Calculated properties

ordered Sn<sub>0.5</sub>Ge<sub>0.5</sub>(001) surface [Pmma], 12.3 Å slab, dangling bonds saturated with H by DFT-PBEsol => distance between the slab's top and bottom atomic planes, not counting H 10.48 angstrom, shortest distance between non-H atoms 2.537 angstrom
Si(111) surface, 9.4 Å slab, dangling bonds saturated with H by DFT-PBEsol => distance between the slab's top and bottom atomic planes, not counting H 6.997 angstrom, shortest distance between non-H atoms 2.344 angstrom
R8 Ge(11-20) surface, 17.5 Å slab, dangling bonds saturated with H by DFT-PBE => distance between the slab's top and bottom atomic planes, not counting H 17.00 angstrom, shortest distance between non-H atoms 2.435 angstrom
wurtzite SiGe [P63mc], (10-10) surface, 10.3 Å film, hydrogen-capped by DFT-PBE => distance between the slab's top and bottom atomic planes, not counting H 7.883 angstrom, shortest distance between non-H atoms 2.408 angstrom
zinc-blende SiC(110) surface, 6.2 Å slab, dangling bonds saturated with H by DFT-r2SCAN => distance between the slab's top and bottom atomic planes, not counting H 4.604 angstrom, shortest distance between non-H atoms 1.868 angstrom